At the PET-OMat-S (machine-learned potential) level, ZrTiSi2 (space group Pmc2_1) shows a G_VRH of 87.37 GPa and an aggregate Young's modulus Y (VRH) of 217.0 GPa.